Calculated properties

wurtzite GaN (space group P63mc), Al on Ga's site next to F on N's site, charge +1, spin 1/2, about Cs symmetry, nucleus: N with 4 Ga at 1.94 to 1.95 Å, 1.94 Å from the atom with the most spin, mean of 2 alike by HSE06 (remark: this charge is never the stable one) -> isotropic ¹⁴N hyperfine coupling a 18.7 MHz, axial ¹⁴N hyperfine coupling b (A∥ = a + 2b) 2.26 MHz, net spin on the atom (in its Voronoi cell) 0.049 electrons, net s spin on the atom (in its PAW sphere) 0.006 electrons, net p spin on the atom (in its PAW sphere) 0.028 electrons
BN (space group F-43m), N on B's site, charge -1, spin 1/2, about Cs symmetry, nucleus: N with 1 N at 1.43 Å and 3 B at 1.54 to 1.61 Å, 2.87 Å from the atom with the most spin, mean of 2 alike by DD-PBE0 on HSE06 geometries -> isotropic ¹⁴N hyperfine coupling a 4.59 MHz, axial ¹⁴N hyperfine coupling b (A∥ = a + 2b) 2.97 MHz, quadrupole coupling eQVzz/h of ¹⁴N 3.76 MHz, net spin on the atom (in its Voronoi cell) 0.040 electrons
2H-AlN, Cr incorporated on the Al sublattice (CrAl), charge -1, spin 2, about C3v symmetry, nucleus: N with 3 Al at 1.83 to 1.85 Å and 1 Cr at 2.07 Å, 2.07 Å from the atom with the most spin, mean of 3 alike by r²SCAN on HSE06 geometries (remark: in a test radical the isotropic part was over 25% off the all-electron value) -> isotropic ¹⁴N hyperfine coupling a 0.32 MHz, axial ¹⁴N hyperfine coupling b (A∥ = a + 2b) -0.40 MHz